| Crystal | Space group | Theory | Bulk modulus B [GPa] |
|---|---|---|---|
| rhombohedral HfInN2 | R-3m | r²SCAN | 143 |
| monoclinic Hg3Se2S | C2 | r2SCAN+rVV10 | 25 |